Simulation summary

Compound	Symmetry	Case	Method	Remark	Result
ScNbPTe2	R3m	-	PBE+D3(BJ)	-	volume 22.3 Å³/atom
MoCrAl	I4mm	(110) surface, 6.6 Å film	GGA-PBE	doubtful	average nearest-neighbor distance ⟨d_NN⟩ 2.502 Å; slab thickness between the outermost nuclei 4.695 Å; separation of the closest pair of atoms 2.416 Å